Relaxed structures from a DFT study of a free-standing 0.79 nm thick (0001) film of Co (P63/mmc); 4 atomic layers, with 9.6 N atoms/nm² adsorbed in an ordered layer on the top face

They can include metastable forms, forms that only their symmetry keeps from distorting, and reference structures, such as a clean host or a free molecule. Many lattices were held, and may come from another functional.

A film (8 Co and 1 N atoms, net moment 11.2 μB), relaxed in PBEsol:
9
Lattice="3.681 2.1252 0 -1.227 2.1252 0 0 0 20.9" pbc="T T F"
Co 0.02 1.425 7.503
Co 1.246 3.549 7.513
Co 0.017 2.84 9.431
Co 2.474 2.842 9.443
Co 1.257 3.556 11.435
Co 0.027 1.429 11.45
Co 0 2.83 13.404
Co 2.497 2.855 13.473
N 1.193 3.519 14.452

A film (8 Co and 1 N atoms, net moment 11.2 μB), relaxed in PBEsol:
9
Lattice="3.681 2.1252 0 -1.227 2.1252 0 0 0 20.9" pbc="T T F"
Co 0.151 1.502 7.566
Co 1.375 3.625 7.566
Co 0.152 2.919 9.506
Co 2.607 2.92 9.492
Co 0.153 1.503 11.5
Co 1.387 3.632 11.472
Co 0.143 2.914 13.473
Co 2.552 2.888 13.581
N -1.023 2.241 14.549
